compound  functional  remark  rate per path of descending the step by a hop (25 °C) [s⁻¹]  rate per path of descending the step by a hop (100 °C) [s⁻¹]  rate per path of descending the step by a hop (250 °C) [s⁻¹]  rate per path of descending the step by a hop (400 °C) [s⁻¹]
individual Ru adatom at the Cu(111) B-step with triangular microfacets  transition-state theory on RPBE with r2SCAN+rVV10's prefactor  the same calculation in r2SCAN+rVV10 missed its lab check on barriers; the adatom is metastable, as it's lower once it enters or rearranges the surface  0.33  120  100000  4.3e+06
a single Rh adatom at a B step (with a triangular microfacet), with Ru in every second site of its edge, of Rh(111)  transition-state theory on PBEsol  the same calculation in r2SCAN+rVV10 missed its lab check on barriers; the added element's arrangement is assumed  1.8e+07  1.8e+08  2.5e+09  1.1e+10